HSE predicts that a Zn$_\text{Si}$-Sn$_\text{Si}$ pair in Si (lowest-energy configuration for each charge state) has a change in formation energy at a hydrostatic volume change of -1.5% (charge -2, Fermi level at the valence band top) of 122 meV, a change in formation energy at a hydrostatic volume change of +1.5% (charge -2, Fermi level at the valence band top) of -123 meV, a change in formation energy at -1% strain under uniaxial stress along [110] in the most favourable orientation (charge -2, Fermi level at the valence band top) of -105 meV and a change in formation energy at +1% strain under uniaxial stress along [110] in the most favourable orientation (charge -2, Fermi level at the valence band top) of -132 meV.
HSE predicts that Au$_\text{Ga}$ in GaAs (lowest-energy configuration for each charge state) has a change in formation energy at a hydrostatic volume change of -1.5% (charge -1, Fermi level at the valence band top) of 28 meV, a change in formation energy at a hydrostatic volume change of +1.5% (charge -1, Fermi level at the valence band top) of -28 meV, a change in formation energy at -2% biaxial strain in the (001) plane in the most favourable orientation (charge -1, Fermi level at the valence band top) of -121 meV, a change in formation energy at +2% biaxial strain in the (001) plane in the most favourable orientation (charge -1, Fermi level at the valence band top) of -315 meV, a change in formation energy at -1% strain under uniaxial stress along [110] in the most favourable orientation (charge -1, Fermi level at the valence band top) of -96 meV and a change in formation energy at +1% strain under uniaxial stress along [110] in the most favourable orientation (charge -1, Fermi level at the valence band top) of -78 meV.
HSE gives a H$_\text{i}$-Sr$_\text{Hf}$ pair in monoclinic HfO$_2$ (space group P2$_1$/c) (lowest-energy configuration for each charge state) (remark: not checked against measurements) a change in formation energy at a hydrostatic volume change of -1.5% (charge -1, Fermi level at the valence band top) of 264 meV, a change in formation energy at a hydrostatic volume change of +1.5% (charge -1, Fermi level at the valence band top) of -272 meV, a change in formation energy at -2% biaxial strain in the (001) plane (charge -1, Fermi level at the valence band top) of 663 meV, a change in formation energy at +2% biaxial strain in the (001) plane (charge -1, Fermi level at the valence band top) of -595 meV, a change in formation energy at -1% strain under uniaxial stress along [100] (charge -1, Fermi level at the valence band top) of 124 meV and a change in formation energy at +1% strain under uniaxial stress along [100] (charge -1, Fermi level at the valence band top) of -135 meV.
HSE predicts that a H$_\text{i}$-Sn$_\text{Si}$ pair in alpha-quartz SiO$_2$ (lowest-energy configuration for each charge state) (remark: depends on the cell's size; not checked against measurements) has a change in formation energy at a hydrostatic volume change of -1.5% (charge -1, Fermi level at the valence band top) of 143 meV, a change in formation energy at a hydrostatic volume change of +1.5% (charge -1, Fermi level at the valence band top) of -141 meV, a change in formation energy at -2% biaxial strain in the (001) plane (charge -1, Fermi level at the valence band top) of 331 meV, a change in formation energy at +2% biaxial strain in the (001) plane (charge -1, Fermi level at the valence band top) of -335 meV, a change in formation energy at -1% strain under uniaxial stress along [100] in the most favourable orientation (charge -1, Fermi level at the valence band top) of 42 meV and a change in formation energy at +1% strain under uniaxial stress along [100] in the most favourable orientation (charge -1, Fermi level at the valence band top) of -104 meV.
HSE predicts that Be on C's site next to Sn on C's site in C (space group Fd-3m) (in its lowest form at each charge) has a change in formation energy at a hydrostatic volume change of -1.5% (charge 0) of 698 meV, a change in formation energy at a hydrostatic volume change of +1.5% (charge 0) of -684 meV, a change in formation energy at -2% biaxial strain in the (001) plane in the most favourable orientation (charge 0) of 1621 meV, a change in formation energy at +2% biaxial strain in the (001) plane in the most favourable orientation (charge 0) of -1621 meV, a change in formation energy at -1% strain under uniaxial stress along [110] in the most favourable orientation (charge 0) of 281 meV and a change in formation energy at +1% strain under uniaxial stress along [110] in the most favourable orientation (charge 0) of -514 meV.
HSE gives a V$_\text{Si}$-B$_\text{Si}$ pair in 4H-SiC (lowest-energy configuration for each charge state) (remark: the spin is unsure; the pair may not be bound; not checked against measurements) a change in formation energy at a hydrostatic volume change of -1.5% (charge -3, Fermi level at the valence band top) of -50 meV, a change in formation energy at a hydrostatic volume change of +1.5% (charge -3, Fermi level at the valence band top) of 32 meV, a change in formation energy at -2% biaxial strain in the (001) plane (charge -3, Fermi level at the valence band top) of -492 meV, a change in formation energy at +2% biaxial strain in the (001) plane (charge -3, Fermi level at the valence band top) of -259 meV, a change in formation energy at -1% strain under uniaxial stress along [100] in the most favourable orientation (charge -3, Fermi level at the valence band top) of -269 meV and a change in formation energy at +1% strain under uniaxial stress along [100] in the most favourable orientation (charge -3, Fermi level at the valence band top) of -125 meV.
HSE predicts that a S$_\text{Ge}$-C$_\text{Ge}$ pair in Ge (lowest-energy configuration for each charge state) has a change in formation energy at a hydrostatic volume change of -1.5% (charge 0) of -128 meV, a change in formation energy at a hydrostatic volume change of +1.5% (charge 0) of 118 meV, a change in formation energy at -2% biaxial strain in the (001) plane in the most favourable orientation (charge 0) of -256 meV, a change in formation energy at +2% biaxial strain in the (001) plane in the most favourable orientation (charge 0) of 175 meV, a change in formation energy at -1% strain under uniaxial stress along [110] in the most favourable orientation (charge 0) of -126 meV and a change in formation energy at +1% strain under uniaxial stress along [110] in the most favourable orientation (charge 0) of -21 meV.